Calculated properties

MgTlBi [F-43m]; DFT (LDA); G_H: 18.06 GPa; E_VRH: 47.37 GPa; elastic stiffness constant C11: 81.27 GPa; elastic stiffness constant C12: 22.21 GPa; elastic stiffness constant C44: 12.84 GPa